First-principles data

H interstitial near the amorphous Al2O3/amorphous Si3N4 interface, on the a-Al2O3 side, 0.5 Å from interface 2, bonds: 1 O at charge +1, 2 Al at charge -1 | HSE06 (remark: one site in one model; the H stays a proton, with its electrons on the stack's own atoms) | total spin magnetisation in charge state 0 1 Bohr magnetons | distance from the H atom to its nearest bonded neighbor, N, in the 0 charge state 1.017 angstrom | IAO-based partial atomic charge on H at total charge 0 0.32 e | peak single-atom spin from Hirshfeld population analysis, on Al, in the 0 charge state 0.35 Bohr magnetons